First-principles data

Crystal	Space group	Functional	Result	observed
trigonal TiTaAuN (titanium tantalum gold nitride)	P-3m1	PBEsol	density 13.35 g cm⁻³; E_hull (compound itself excluded from the hull) 59 meV/atom; DOS at the Fermi level 0.73 per eV per atom	-
trigonal Au2TiTe6 (gold titanium telluride)	P-31m	r2SCAN+D4	density 8.36 g cm⁻³; E_hull (compound itself excluded from the hull) 106 meV/atom; DOS at the Fermi level 0.53 per eV per atom	-
rhombohedral KSc4As3Te2	R-3m	r2SCAN	density 4.71 g cm⁻³; E_hull (compound itself excluded from the hull) 45 meV/atom; energy of cohesion 4.52 eV per atom; DOS at the Fermi level 0.13 per eV per atom	-
cubic intermetallic Hf2ReRh	Fm-3m	r2SCAN	density 15.57 g cm⁻³; E_hull (compound itself excluded from the hull) 25 meV/atom; energy of cohesion 7.15 eV per atom; DOS at the Fermi level 0.20 per eV per atom	-
trigonal dizirconium carbide (Zr2C)	P-3m1	r2SCAN	density 6.18 g cm⁻³; E_hull (compound itself excluded from the hull) 45 meV/atom; energy of cohesion 7.03 eV per atom; DOS at the Fermi level 0.50 per eV per atom	-
Gd16MnSi7O40	P1	r2SCAN	density 6.78 g cm⁻³; E_hull (compound itself excluded from the hull) 19 meV/atom; energy of cohesion 6.84 eV per atom	-
monoclinic Cd4Ni3O10 (cadmium nickel oxide)	P21/c	r2SCAN	density 6.95 g cm⁻³; E_hull (compound itself excluded from the hull) 116 meV/atom; energy of cohesion 3.74 eV per atom	-
orthorhombic CuVO3 (copper vanadium oxide)	Imma	r2SCAN+U	density 3.32 g cm⁻³; E_hull (compound itself excluded from the hull) 112 meV/atom	-
hexagonal Ba3SnO (barium tin oxide)	P63/mmc	r2SCAN+rVV10	density 5.63 g cm⁻³; E_hull (compound itself excluded from the hull) 29 meV/atom; energy of cohesion 4.24 eV per atom	-
Nb2Pt3	I4/mmm	r2SCAN	density 15.72 g cm⁻³; energy of cohesion 6.32 eV per atom; DOS at the Fermi level 0.871 per eV per atom	-
monoclinic dicalcium diarsenate (Ca2As2O7)	P21/m	r2SCAN	density 3.55 g cm⁻³; energy of cohesion 4.96 eV per atom	-
tetragonal ZnBe3Se4 (zinc beryllium selenide)	I-42m	r2SCAN+rVV10	density 4.63 g cm⁻³; E_hull (compound itself excluded from the hull) 14 meV/atom; energy of cohesion 3.92 eV per atom	-
cubic intermetallic Ho5Tm3Ir2Ga2	F-43m	r2SCAN	density 10.57 g cm⁻³; E_hull (compound itself excluded from the hull) 49 meV/atom; DOS at the Fermi level 0.49 per eV per atom	-
orthorhombic BaLuCuSe3 (barium lutetium copper selenide)	Pnma	r2SCAN	density 6.50 g cm⁻³; energy of cohesion 4.74 eV per atom	-
Sr4Nd4Ga3AlO16	C2	r2SCAN	density 6.50 g cm⁻³; E_hull (compound itself excluded from the hull) 12 meV/atom	-
triclinic HgAu2O(CO3)	P1	r2SCAN+rVV10	density 8.84 g cm⁻³; E_hull (compound itself excluded from the hull) 165 meV/atom; energy of cohesion 3.98 eV per atom	-
orthorhombic KMoO3 (potassium molybdenum oxide)	Cmcm	r2SCAN	density 4.90 g cm⁻³; E_hull (compound itself excluded from the hull) 35 meV/atom; energy of cohesion 5.20 eV per atom; DOS at the Fermi level 0.21 per eV per atom	-
triclinic Sr24RuSi8O7	P-1	r2SCAN+rVV10	density 4.02 g cm⁻³; E_hull (compound itself excluded from the hull) 121 meV/atom; energy of cohesion 4.06 eV per atom	-
rhombohedral Nb4SiS8F3	R3m	vdW-DF3-opt2	density 3.60 g cm⁻³; E_hull (compound itself excluded from the hull) 48 meV/atom; DOS at the Fermi level 0.36 per eV per atom	-
trigonal tellurium(I) iodide (TeI)	P-3m1	r2SCAN+D4	density 5.37 g cm⁻³	TeI (β, C2/m): density 5.56 g/cm³ (single crystal)
tetragonal GaBP2	I-42d	r2SCAN+rVV10	density 3.85 g cm⁻³; E_hull (compound itself excluded from the hull) 127 meV/atom; energy of cohesion 4.48 eV per atom	-
orthorhombic Ca3LaFe8As8 (calcium lanthanum iron arsenide)	P222	r2SCAN	density 5.78 g cm⁻³; E_hull (compound itself excluded from the hull) 23 meV/atom; energy of cohesion 4.14 eV per atom; DOS at the Fermi level 0.21 per eV per atom	-
rhombohedral LaGdCl6 (lanthanum gadolinium chloride)	R3	r2SCAN	density 2.98 g cm⁻³; E_hull (compound itself excluded from the hull) 76 meV/atom; energy of cohesion 4.59 eV per atom	-
AgNiO2	Cm	r2SCAN	density 6.78 g cm⁻³; E_hull (compound itself excluded from the hull) 90 meV/atom; energy of cohesion 4.02 eV per atom; DOS at the Fermi level 0.31 per eV per atom	-